Calculated properties

We ran rev-vdW-DF2 on r²SCAN+rVV10 geometries on one Ta atom on defect-free freestanding single-layer 1T-ZrS2 (remark: not checked against measurements) and found that its barrier to cross the sheet from its landing position is 1.73 eV.

We ran rev-vdW-DF2 on r²SCAN+rVV10 geometries on one Zn atom on free-standing monolayer 1H-MoS2 with Nb in place of one Mo (remark: not checked against measurements) and found that its barrier to cross the sheet from its landing position is 5.25 eV.

We ran r²SCAN+rVV10 on rev-vdW-DF2 geometries on single Pt atom on freestanding 1H-TaS2 monolayer with an S divacancy formed by removing the top and bottom S atoms of one column (remark: not checked against measurements; leaving the opening costs more; noisy, as this method makes the sheet falsely magnetic) and found that its barrier to cross the sheet from its landing position is 1.02 eV.

When a lone rhodium (Rh) atom on free-standing monolayer h-BN with an isolated B vacancy, lattice stretched 4% in both in-plane directions is calculated with RPBE on r²SCAN+rVV10 geometries (remark: not checked against measurements; leaving the opening costs more), the barrier to cross the sheet from its landing position is 1.68 eV.

When isolated In atom on substrate-free 1T-PtSe2 single layer with a cross-layer Se vacancy pair on nearest-neighbour top and bottom sites is calculated with rev-vdW-DF2 on r²SCAN+rVV10 geometries (remark: not checked against measurements; may not be converged; a trap on the path costs more to leave; leaving the opening costs more), the barrier to cross the sheet from its landing position is 0.94 eV.

When single Mo atom on free-standing ML 1H-MoS2 with a pair of nearest-neighbour vacant S columns is calculated with HSE06+rVV10 on r²SCAN+rVV10 geometries (remark: not checked against measurements; a lower path may be missing; leaving the opening costs more), the barrier to cross the sheet from its landing position is 1.92 eV and the ΔE‡ for passage through the sheet from the most stable site is 2.15 eV.

We ran HSE06+rVV10 on r²SCAN+rVV10 geometries on Co (single atom) / free-standing pristine 1L 1H-WSe2 (remark: not checked against measurements) and found that its barrier to cross the sheet from its landing position is 1.16 eV.

We ran rev-vdW-DF2 on r²SCAN+rVV10 geometries on Sb single atom on pristine GaSe monolayer, free-standing (remark: not checked against measurements; assumes that the spin changes freely) and found that its barrier to cross the sheet from its landing position is 0.79 eV.

We ran r²SCAN+rVV10 on Nb (single atom) / free-standing pristine 1L 1H-WS2 (remark: not checked against measurements; a trap on the path costs more to leave; assumes that the spin changes freely) and found that its barrier to cross the sheet from its landing position is 2.94 eV.

We ran r²SCAN+rVV10 on single Pb atom on freestanding graphene containing a V6 pore (one missing hexagon) (remark: not checked against measurements; assumes that the spin changes freely; leaving the opening costs more) and found that its barrier to cross the sheet from its landing position is 0.01 eV.

When one Pt atom on defect-free freestanding single-layer 1T-HfS2 is calculated with rev-vdW-DF2 on r²SCAN+rVV10 geometries (remark: not checked against measurements; may not be converged), the barrier to cross the sheet from its landing position is 2.15 eV.

When a single Ir adatom on suspended graphene containing a H-passivated divacancy, one H on each of its 4 edge atoms is calculated with rev-vdW-DF2 on r²SCAN+rVV10 geometries (remark: not checked against measurements; a trap on the path costs more to leave; leaving the opening costs more), the barrier to cross the sheet from its landing position is 1.11 eV.

We ran r²SCAN+rVV10 on V adatom on free-standing 1H-MoS2 monolayer with a Mo monovacancy (remark: not checked against measurements; a trap on the path costs more to leave; leaving the opening costs more) and found that its barrier to cross the sheet from its landing position is 0.02 eV.

We ran RPBE on r²SCAN+rVV10 geometries on one Fe atom on freestanding graphene with a single C vacancy surrounded by 3 substitutional N atoms in place of its rim atoms (remark: not checked against measurements; leaving the opening costs more) and found that its barrier to cross the sheet from its landing position is 1.77 eV.

When one Pt atom on freestanding graphene with a single C vacancy surrounded by 3 substitutional N atoms in place of its rim atoms is calculated with rev-vdW-DF2 on r²SCAN+rVV10 geometries (remark: not checked against measurements; assumes that the spin changes freely), the barrier to cross the sheet from its landing position is 2.14 eV.

We ran rev-vdW-DF2 on r²SCAN+rVV10 geometries on single Ir atom on free-standing ML h-BN with an B-rich 5-7 tilt grain boundary (B-B bonds, misorientation 21.8°) (remark: not checked against measurements) and found that its crossing barrier from the upper face to the lower face, with the landed adatom as initial state is 2.65 eV and its permeation barrier through the sheet from the lower side, relative to the adsorption site where the atom lands is 2.65 eV.